Calculated properties

We ran PBEsol + a wind-force scattering model on the jump of one host Ru atom into a neighboring Ru vacancy in Ru2Si (Pnma) (2.73 Å jump with fractional vector 0.15, 0, -0.35, from the 4c Ru site whose nearest neighbor is Si at 2.45 Å to the 4c Ru site whose nearest neighbor is Si at 2.44 Å) (remark: the same calculation in r2SCAN missed its lab check; the calculated sign isn't robust; its sign is often wrong in transition metals) and found that its electron-wind parameter K = ρZ_wind for I ∥ jump vector, counted negative when the wind drives the atom along the electron flow is 1 μΩ-cm.